According to r²SCAN with spin–orbit coupling, LaVNiP2 (I-4m2) has an orbital magnetic moment of lanthanum with spins along c of -0.026 Bohr magnetons and a m_orb(La) for M ∥ a of -0.014 Bohr magnetons. At the r2SCAN level, Ba2AuIn3Al4 (P-4m2) shows a principal EFG component Vzz at the Au site of -11.3 ×10²¹ V/m² and an EFG asymmetry parameter η at the Au site of 0.00. According to r2SCAN, recoil-free γ-ray resonance absorption by gold-197 in Au1 Eu1 Ge1 (No. 44) has a quadrupole splitting (QS) at the Au site of 4.14 mm/s, a principal EFG component Vzz at the Au site of 38.9 ×10²¹ V/m² and an EFG asymmetry parameter η at the Au site of 0.12. At the r2SCAN level, Sr3Cu2IrO9 (P-3m1) shows an absolute value of the nuclear quadrupole coupling constant of iridium of 7.49 MHz and a highest pure quadrupole resonance frequency of iridium of 3.74 MHz. At the r2SCAN level, Mo3CrRh4 (I4/mmm) (remark: With all its spins parallel, the crystal lies 46 meV per spin above this order in r2SCAN, which is far more than in the model. So its spins don't follow the model, and none of these values can be relied on) shows an antiferromagnetic ordering temperature of 356 K, a mean-field estimate of the ordering temperature of 480 K, a Curie–Weiss θ of 349 K, an energy span of the magnon dispersion of 160 meV and a maximum spin-wave velocity of 28 km s⁻¹. According to r2SCAN, recoil-free γ-ray resonance absorption by gold-197 in Au1 Ba2 Pd3 Sn4 (No. 115) has a quadrupole splitting (QS) at the Au site of 0.63 mm/s, a principal EFG component Vzz at the Au site of 5.92 ×10²¹ V/m² and an EFG asymmetry parameter η at the Au site of 0.00. According to r2SCAN, the 197Au Mössbauer spectrum of Y2AuSe (Cmcm) has a quadrupole splitting (QS) at the Au site of -2.89 mm/s, a principal EFG component Vzz at the Au site of -25.6 ×10²¹ V/m² and an EFG asymmetry parameter η at the Au site of 0.62. At the r2SCAN level, Ba4 Ce1 Mn3 O12 (No. 166) shows a Curie–Weiss θ of -188 K. According to r²SCAN with spin–orbit coupling, Ba1 In4 Ir1 (No. 51) (remark: The undoped crystal's own electrons and holes change the coefficient by 10 μV/K or more up to 10²⁰ per cm³ at 300 K, up to 10²¹ at 600 K and up to 10²¹ at 900 K, and the second set's often at heavier doping and lower temperature too. Those values hang on the overlap, and on giving electrons and holes the same relaxation time. HSE06 gives these bands no gap) has a S_undoped(300 K) with DOS scattering of -9 μV K⁻¹. According to r2SCAN, Cs1 S8 V4 (No. 5) has a Bader volume averaged over Cs sites of 39.2 Å3, a Bader volume averaged over V sites of 8.9 Å3 and a Bader volume averaged over S sites of 26.4 Å3. According to r2SCAN, Co1 Ga4 Ir2 (No. 166) has an absolute value of the nuclear quadrupole coupling constant of iridium of 40.8 MHz and a highest pure quadrupole resonance frequency of iridium of 20.4 MHz. At the HSE06 level, hole transport in Bi2 O11 Te4 (No. 14) (remark: The holes are so heavy that they may hop rather than move in bands, which the calculation assumes) shows a highest power factor normalised by the relaxation time at 300 K of 5.1 ×10¹⁰ W/(m K² s), a highest power factor normalised by the relaxation time at 600 K of 7.2 ×10¹⁰ W/(m K² s) and a highest power factor normalised by the relaxation time at 900 K of 8.9 ×10¹⁰ W/(m K² s). According to r²SCAN+rVV10, a NbAs(001)/ErAuSn(100) stack (remark: this method failed a lab check: work of separation) has a work per unit area to separate the interface into two free surfaces of 1.12 J m-2. According to r2SCAN, Au2 In1 La1 (No. 194) has a principal EFG component Vzz at the Au site of 1.05 ×10²¹ V/m² and an EFG asymmetry parameter η at the Au site of 0.00. According to r2SCAN, Ga1 Ge2 Pt1 Sr1 (No. 119) has a principal EFG component Vzz at the Pt site of -8.67 ×10²¹ V/m² and an EFG asymmetry parameter η at the Pt site of 0.00. At the r²SCAN+U level, Cu1 Fe1 La1 O6 (No. 1) shows a root-mean-square displacement of La along one axis at 298 K of 0.091 angstrom, a root-mean-square displacement of Cu along one axis at 298 K of 0.093 angstrom, a root-mean-square displacement of Fe along one axis at 298 K of 0.085 angstrom and a root-mean-square displacement of O along one axis at 298 K of 0.120 angstrom. At the r²SCAN+rVV10 level, BiI3 on In2Se3-tet shows an interfacial dipole shift of -0.025 eV. According to r²SCAN with spin–orbit coupling, Cr1 Mg1 Rh2 (No. 123) has a MCA constant of -0.28 MJ/m³ and a magnetocrystalline anisotropy energy of -0.10 meV per magnetic atom. According to r2SCAN, FePd3Pt4 (C2/m) has an EFG asymmetry parameter η at the Fe site of 0.15. According to HSE06 with spin–orbit coupling, ordered Sn₀.₅Ge₀.₅Te (No. 62) has an undoped c-axis Seebeck coefficient at 300 K of -335 μV K⁻¹, an undoped c-axis Seebeck coefficient at 600 K of -214 μV K⁻¹ and an undoped c-axis Seebeck coefficient at 900 K of -197 μV K⁻¹. At the r²SCAN with spin–orbit coupling level, Fe5 Ga1 (No. 65) shows a m_orb(Ga) for M ∥ a of -0.002 Bohr magnetons and a Ga orbital moment for magnetization along the b axis of -0.002 Bohr magnetons. At the r²SCAN with spin–orbit coupling level, ungemachite (K₃Na₈Fe(NO₃)₂(SO₄)₆·6H₂O) shows an orbital magnetic moment of iron with spins along c of 0.016 Bohr magnetons and a m_orb(Fe) for M ∥ a of 0.015 Bohr magnetons. According to DD-RSH-CAM, interstitial H in K3Au3Sb2 (R-3m) (remark: further charges may be stable) has an ε(+/-) − Ev of 1.16 eV and an Ec − ε(+/-) of 0.41 eV. At the r²SCAN+rVV10 level, Cl6 Cs1 Np1 (No. 2) shows a formation energy from the elements of -2.07 eV atom⁻¹.